Simulation summary

When ordered Hf0.5Ti0.5N(001) [I4_1/amd, #141] (4.4 Å slab) is calculated with DFT-LDA, the surface energy σ is 1.95 J m⁻².